Compound & Space group & Functional & Remark & Result \\
\hline
RbKSn4 & F-43m & r2SCAN, from the optical spectrum & - & plasma energy of the free electrons 7.28 eV \\
Ca2AsH & Cmcm & HSE & - & volume 21.2 Å³/atom \\
Li3MnCuAs2 (lithium manganese copper arsenide) & P63mc & r²SCAN & or more & hole mass in the heaviest direction 50 mₑ \\
InSbTe3 & R3m & HSE & - & calculated band gap 0.30 eV \\